Computed values

- K2TeI2Br2 (space group Amm2): HSE06 relative energy vs. Fmmm ordering 10.39 meV per atom
- orthorhombic Nb$_2$Ni (space group Fmmm), Fmm2 configuration: LDA (remark: doubtful: it includes the strain energy of another functional's geometry) relative energy vs. Fmmm ordering 0.010 meV per atom
- monoclinic Cs$_2$Ca$_2$H$_2$Cl$_3$F (space group C2/m): SevenNet-0+D3(BJ) (machine-learned potential) relative energy vs. Fmmm ordering 13.45 meV per atom
- orthorhombic In$_2$Au$_4$SbBi (space group F222): GGA-PBEsol relative energy vs. Fmmm ordering 2.811 meV per atom
- orthorhombic Li$_3$NpS$_4$ (space group Pmmm): MACE-MPA-0 (machine-learned potential) relative energy vs. Fmmm ordering 80.16 meV per atom